DFT results

Compound; Theory; Result
crystal of AlSb with zinc doping of 10^18.5 per cm³, thermally annealed at 350 °C following 530 °C growth at anion share 0.5 under hydrogen at 10^−3 bar; HSE (33% exact exchange) with Kumagai-Oba correction; acceptor energy level 0.0337 eV
vacancy-ordered double perovskite cesium hexaiodohafnate; HSE06; computed E_g^dir 3.05 eV